Computed values

TaMoSSe3 [P3m1, no. 156], neutral V_Mo, calculated in a cell of 24 atoms | PBE+D3(BJ) | mean radial displacement of the defect's first coordination shell (positive outward) 0.008 Å | maximum host-atom displacement 0.107 Å
ordered Hf0.25Zr0.75O2 [Amm2, no. 38], neutral Hf_Zr (site 2 of 2), calculated in a cell of 24 atoms | DFT (PBE) | mean radial displacement of the defect's first coordination shell (positive outward) -0.018 Å | maximum host-atom displacement 0.018 Å
VWMoSi6 [Fmm2, no. 42], neutral Vac_Si (next to 1 Mo, 5 Si, 3 V and 1 W), calculated in a cell of 27 atoms | DFT (PBE) | mean radial displacement of the defect's first coordination shell (positive outward) 0.000 Å | maximum host-atom displacement 0.090 Å
Re7B3 [P63mc], neutral Re vacancy (site 1 of 3), 40-atom cell | DFT (r2SCAN) | mean radial displacement of the defect's first coordination shell (positive outward) -0.143 Å | maximum host-atom displacement 0.143 Å